Calculated properties

At the r²SCAN level, monoclinic HfK₂O₆Zr (Cm) shows a volume of 14 Å³/atom.